crystal, symmetry, system, theory, remark, result
ordered Ba2Zn0.5Cd0.5, "Cmmm, #65", -, vdW-DF-C09, doubtful: it relaxed to a cell whose proportions differ from the given one's by over 8%, density of states within about 0.4 eV of the Fermi level 0.884 states/eV per atom
VNbB4, "Pmmm, #47", 1:1 superlattice, mBEEF, -, density of states within about 0.4 eV of the Fermi level 0.388 states/eV per atom
Ta10CoCu, C2/m, -, DFT (LDA), -, density of states within about 0.4 eV of the Fermi level 0.818 states/eV per atom; spin polarisation near the Fermi level -1.36 %; largest spin moment on one atom 0.397 μB
ordered CrSn0.5Ge1.5, "Amm2, #38", -, DFT (LDA), -, density of states within about 0.4 eV of the Fermi level 0.479 states/eV per atom
Ta3NbV4Al4, Pmm2, -, DFT-PBEsol, -, density of states within about 0.4 eV of the Fermi level 0.846 states/eV per atom; shear modulus (Hill average) 97.74 GPa; Young's modulus (Hill average) 248.4 GPa; highest zone-centre vibration of the computed cell 525.0 cm⁻¹; energy of mixing from TaVAl and NbVAl in the Imma structure 1.047 meV/atom; Poisson's ratio (Hill average) 0.271
GaCu2Pt3, "P2/m, #10", -, HSEsol, -, density of states within about 0.4 eV of the Fermi level 0.250 states/eV per atom
NbCaB4, "P6/mmm, #191", -, r²SCAN+SOC, -, density of states within about 0.4 eV of the Fermi level 0.275 states/eV per atom
Ir3RuSr8, "Pm-3m, #221", uniaxial strain ∥ [111]: -1%, TM, -, "density of states within about 0.4 eV of the Fermi level 0.759 states/eV per atom; energy relative to the unstrained cell 0.225 meV/atom; uniaxial stress, positive in tension -0.222 GPa"
NbTi4ZrN6, "P3m1, #156", -, optPBE-vdW, -, density of states within about 0.4 eV of the Fermi level 0.451 states/eV per atom
La6BiPSe4, C2/m, -, DFT-HSE06, -, density of states within about 0.4 eV of the Fermi level 0.376 states/eV per atom
Ag3ScMg2, "P4/mmm, #123", -, DFT-PBEsol, -, density of states within about 0.4 eV of the Fermi level 0.515 states/eV per atom; highest zone-centre vibration of the computed cell 248.0 cm⁻¹
MnGaSn, I4mm, "+1.5% biaxial strain in the (001) plane, other dimensions held", HISS, -, density of states within about 0.4 eV of the Fermi level 0.369 states/eV per atom; largest spin moment on one atom 4.623 μB
AlRh2Ta, "P4/mmm, #123", -, HSEsol, -, density of states within about 0.4 eV of the Fermi level 0.407 states/eV per atom
PtCoCa2N2, "Pmmm, #47", -, DFT-r2SCAN, -, density of states within about 0.4 eV of the Fermi level 0.452 states/eV per atom; highest zone-centre vibration of the computed cell 967.4 cm⁻¹
AuAgTa2Zr2, "P4mm, #99", -, r²SCAN+SOC, -, density of states within about 0.4 eV of the Fermi level 0.814 states/eV per atom; energy of mixing from ZrTaAg and ZrTaAu in the P4/nmm structure -3.649 meV/atom
hexagonal ZrO, "P-62m, #189", -, DFT-PBEsol, -, density of states within about 0.4 eV of the Fermi level 0.109 states/eV per atom